Simulation summary

Crystal	Space group	Functional	Remark	Density of states within about 0.2 eV of the Fermi level [states/eV per atom]
BaHfC2	No. 160	GGA-PBEsol	doubtful	0.644